Simulation summary

We ran EV93 on PdBaP in P6_3/mmc (remark: doubtful) and found that its average DOS within approximately ±0.2 eV of the Fermi level is 0.615 states/eV per atom.
We ran LDA (VWN) on CrB in Cmcm and found that its average DOS within approximately ±0.2 eV of the Fermi level is 0.683 states/eV per atom and its Fermi velocity averaged over the Fermi surface is 3.364 10⁵ m/s.
We ran rMS-RPBEl on HfIrAuIn in F-43m (on the lattice of HfIrCuIn) and found that its average DOS within approximately ±0.2 eV of the Fermi level is 0.500 states/eV per atom and its Fermi velocity averaged over the Fermi surface is 5.597 10⁵ m/s.
We ran SCAN on ZrTiNi2Ge4 in P4mm (at 10 GPa) and found that its average DOS within approximately ±0.2 eV of the Fermi level is 0.634 states/eV per atom.
When A15 V3Au in Pm-3n is calculated with mBEEF, the average DOS within approximately ±0.2 eV of the Fermi level is 1.623 states/eV per atom.
We ran rVV10 on SnGe2 in P-3m1 (+1% (0001) biaxial strain) and found that its average DOS within approximately ±0.2 eV of the Fermi level is 0.070 states/eV per atom.
We ran DFT-PBEsol on Mn2B2Si in Cmmm (-2.4% biaxial strain in the (001) plane, other dimensions held) and found that its average DOS within approximately ±0.2 eV of the Fermi level is 0.514 states/eV per atom, its strain-induced change in total energy is 24.07 meV atom⁻¹ and its avg. in-plane stress (+ = tension) is -20.41 GPa.
We ran hybrid DFT (HSE06) on CuAgPt in P3m1 and found that its average DOS within approximately ±0.2 eV of the Fermi level is 0.283 states/eV per atom and its Fermi velocity averaged over the Fermi surface is 10.74 10⁵ m/s.